Calculated properties

otherwise H-covered 4H-SiC(000-1), reaction NH2* → NH* + H* (decomposition of an adsorbed fragment; the group's H moves to a surface C atom that is two bonds from its site) at two neighbouring top atoms (C-NH2 and bare C), 0.98 nm² cell
functional: r2SCAN+rVV10
H-C distance at the transition state (a bond that the reaction forms): 1.48 Å
N-H distance at the transition state (a bond that the reaction breaks): 1.34 Å
lower bound on the transition state's imaginary frequency: 1846 cm-1

2×1-reconstructed Si(100) with both atoms of each dimer terminated by one H apiece, reaction Si-H* + Ru(PhEt)(Et-chd) → Si-Ru(PhEt)(Et-chd·H)* (Ru(PhEt)(Et-chd) = (1-ethyl-1,4-cyclohexadiene)(ethylbenzene)ruthenium), 1.18 nm² cell
functional: r2SCAN+rVV10
remark: crowded by its periodic images
H-C distance at the transition state (a bond that the reaction forms): 1.14 Å
Ru-Si distance at the transition state (a bond that the reaction forms): 3.92 Å
Si-H distance at the transition state (a bond that the reaction breaks): 3.05 Å
lower bound on the transition state's imaginary frequency: 181 cm-1

amorphous SiO2 with 4.1 OH per nm², reaction O-H* + O-GaEt2* → (O)2GaEt* + C2H6 (later ligand exchange; following O-H* + GaEt3 → O-GaEt2* + C2H6; the grafted Ga is bonded to one O and one OH of the surface), 1.45 nm² cell
functional: r2SCAN+rVV10
remark: one patch of a glass that a learned potential made
H-C distance at the transition state (a bond that the reaction forms): 1.47 Å
O-H distance at the transition state (a bond that the reaction breaks): 1.20 Å
Ga-C distance at the transition state (a bond that the reaction breaks): 2.13 Å
lower bound on the transition state's imaginary frequency: 1204 cm-1

hydroxylated α-Al$_{2}$O$_{3}$(0001) surface (15.3 bridging OH nm⁻²), reaction O-H* + O-ZnEt* → (O)2Zn* + C2H6 (later ligand exchange; following O-H* + ZnEt2 → O-ZnEt* + C2H6; the grafted Zn is bonded to one O and two OH of the surface), 1.37 nm² cell
functional: r2SCAN+rVV10
H-C distance at the transition state (a bond that the reaction forms): 1.45 Å
Zn-O distance at the transition state (a bond that the reaction forms): 2.00 Å
O-H distance at the transition state (a bond that the reaction breaks): 1.23 Å
Zn-C distance at the transition state (a bond that the reaction breaks): 2.19 Å
lower bound on the transition state's imaginary frequency: 1311 cm-1

H-terminated Si$_{0.5}$Ge$_{0.5}$(100)-(2×1) with one H per dimer atom, reaction Si-H* + ZnEt2 → Si-ZnEt* + C2H6 (ligand exchange on a hydrogen-ended surface), 1.22 nm² cell
functional: r2SCAN+rVV10
remark: one random arrangement of the alloy
H-C distance at the transition state (a bond that the reaction forms): 1.60 Å
Zn-Si distance at the transition state (a bond that the reaction forms): 2.63 Å
Si-H distance at the transition state (a bond that the reaction breaks): 1.91 Å
Zn-C distance at the transition state (a bond that the reaction breaks): 2.15 Å
lower bound on the transition state's imaginary frequency: 1198 cm-1

amorphous Si$_{3}$N$_{4}$ with surface densities of 4.3 NH$_{2}$ and 4.3 NH per nm², reaction N-H* + Hf(MeCp)2Me2 → N-Hf(MeCp)2Me* + CH4 (Hf(MeCp)2Me2 = dimethylbis(methylcyclopentadienyl)hafnium), 2.33 nm² cell
functional: r2SCAN+rVV10
remark: one patch of a glass that a learned potential made; the slab has a lower form
H-C distance at the transition state (a bond that the reaction forms): 1.35 Å
Hf-N distance at the transition state (a bond that the reaction forms): 2.34 Å
N-H distance at the transition state (a bond that the reaction breaks): 1.32 Å
Hf-C distance at the transition state (a bond that the reaction breaks): 2.58 Å
lower bound on the transition state's imaginary frequency: 1143 cm-1
zero-point correction to the transition-state energy (relative to the separated reactants): 0.02 eV